Crystal & Symmetry & System & Method & Remark & Result \\
\hline
K8LiTe & P4/nmm & - & r2SCAN meta-GGA & - & atomic volume 62.4 Å3/atom \\
Sc6Fe17Ga6Sb & Fm-3m & - & r2SCAN meta-GGA & - & maximum local magnetic moment 2.87 μB; magnetization 1.13 T; absolute spin polarisation at the Fermi level 20 %; ferromagnetic stabilization energy relative to the lowest competing magnetic order 22 meV per magnetic atom \\
ZnTi2N3 & C2/m & - & r2SCAN meta-GGA & - & G 143 GPa; Young's modulus E 363 GPa \\
CdInGaSnP4 & P222 & (011) surface & r2SCAN+rVV10 & may be polar & surface energy γ 0.90 J m-2 \\
BeCo2O4 & Fd-3m & temperature: 300 & Boltzmann equation in the hybrid HSE06 & - & directionally averaged HSE06 κL at 300 K 75.9 W/m-K; HSE06-BTE phonon thermal conductivity at 300 K, minimised over all directions 75.90 W/m-K; max-to-min anisotropy ratio of the phonon thermal conductivity at 300 K from HSE06 BTE calculations 1.00; phonon ⟨Γ/ω⟩ at 300 K (HSE06, BTE) 0.23 %; proportion of lattice thermal conductivity due to interband phonon tunnelling at 300 K (Boltzmann transport, HSE06) 0.53 % \\
YBiZrO4Se & R3m & - & r2SCAN+rVV10 & - & atomic volume 15.2 Å3/atom \\
SnGeAs2 & R3m & - & r2SCAN+rVV10 & - & net magnetization 0.00 μ_B/atom \\
Hf3CoRh2Bi3 & I-4m2 & - & r2SCAN meta-GGA & - & incompressibility 137 GPa \\
CuBe3GaO5 & P3m1 & - & r2SCAN meta-GGA & - & net magnetization 0.00 μ_B/atom \\
Y4RuGe8 & P-1 & - & r2SCAN meta-GGA & - & net magnetization 0.00 μ_B/atom \\
Cs4Zn7Sn6Sb10 & R3c & (11-20) surface, another cut & r2SCAN meta-GGA & may be polar & surface energy γ 0.47 J m-2 \\
theta-CuGa2 & P4/mmm & - & r2SCAN meta-GGA & - & crystal density 7.40 g cm⁻³; atomization energy per atom 3.27 eV atom⁻¹; Fermi-level density of states 0.234 per eV per atom \\